First-principles data

Compound  Symmetry  Method  Result
Gd2Ti5Te12  P-3  r2SCAN+rVV10  magnetic moment per atom 0.0 Bohr magnetons per atom
BaTh(BO₃)₂  R-3c  HSE06  theoretical smallest direct band-gap energy Eg,dir 6.10 eV
Fe3PtB  Pm-3m  r²SCAN  enthalpy of formation 0.0 eV per atom
rubidium nickel fluoride (Rb₄Ni₃F₁₂)  P2/m  r2SCAN+U  V/N 16 Å³ per atom